Calculated properties

A Si atom (bonded to 4 O at 1.60 to 1.63 Å; 2.4 Å into the amorphous SiO2 from the interface) in a stack of nitrided SiO2 on Si(110) was studied in PBEsol ΔSCF on HSE06 geometries (remark: atoms' shifts narrowly missed their lab check; one small model of the interface; the frozen core made Si's shifts 12% too large in test molecules; includes this model's interface dipole), where its Si 2p binding energy shift relative to the average inside the Si layer equals 3.21 eV, its ΔEB(Si 2p, initial state) relative to the Si interior mean equals 1.24 eV and its final-state contribution to the Si 2p core-level shift relative to the mean line inside the silicon equals 1.97 eV.